SiO₂(101) (α-cristobalite, 4.9 single silanols/nm²), band of the skeletal bend at C bonded to three C and Ru (2 modes per cell) at the reacting site before the step O-Ru(EtCp)* + N2H4 → O-Ru(NHNH2)* + EtCpH (earlier: Ru(EtCp)(dmpd) binds at O-H and loses dmpd as Hdmpd; dmpd = 2,4-dimethylpentadienyl), cell covering 1.6 square nanometres by DFT (PBEsol) (remark: not checked against measurements; another conformer than in r2SCAN+rVV10) -> infrared intensity (per cell, field normal to the surface) 0.7 km/mol